According to r2SCAN ΔSCF on r2SCAN+rVV10 geometries, a surface Hf atom (bonded to 7 O; 1.8 Å below the adsorbate-free surface's top heavy atom) beside intact adsorbed TaCl5 on hydroxylated (-111) surface of monoclinic HfO2 with 2.3 terminal and 2.3 bridging OH groups per nm² (adsorbed at a surface density of 0.76 × 10¹⁴ per cm²) (remark: its lab check passed, but had no case like this; its calibration, in a metal, may not carry over; a bond of the surface opens; less sure for a transition metal in a compound) has a Hf 4f7/2 BE (vs. E_vac of the adsorbate-free surface, one-point calibration to experiment) of 21.51 eV.